formula	symmetry	case	functional	result
titanous fluoride	-	ultrathin sheet	r²SCAN	unit-cell edge length a 5.448 Å; average nearest-neighbour interatomic distance 1.988 Å; thickness excluding van der Waals radii 2.028 Å; shortest center-to-vertex distance in the F coordination polyhedron 1.988 Å; first-shell F bond distance (max.) 1.988 Å
Al1 K1 O6 Ru2	#44	(001) biaxial strain, ε = -1%	r²SCAN	unit-cell edge length a 5.743 Å; b 7.135 Å; lattice parameter c 5.211 Å; calculated density 5.665 g/cm³; average nearest-neighbour interatomic distance 1.909 Å; shortest center-to-vertex distance in the K coordination polyhedron 2.296 Å